| Crystal | Space group | Functional | Remark | Conduction-band effective mass [mₑ] |
|---|---|---|---|---|
| CsAuH₃ | I4/mmm | DFT-PBEsol | - | 0.34 |
| Ge₃SeTe₂ | C2/c | DFT-r2SCAN | doubtful: the gap is so narrow that the bands may be inverted | 0.04 |
| SrK₂SiS₃Se | P1 | rev-vdW-DF2 | - | 0.32 |
| NaKS | F4̄3m | DFT-r2SCAN | - | 0.35 |
| K₂CuAuO₄ | Amm2 | PBEsol+U | - | 1.31 |
| Mo₃Te₅Se | R3 | rMS-RPBEl | - | 1.77 |
| KNa₅H₄F₂ | Cm | DFT-r2SCAN | - | 0.57 |
| Rb₄LiH₅ | R3̄m | DFT-r2SCAN | doubtful | 0.49 |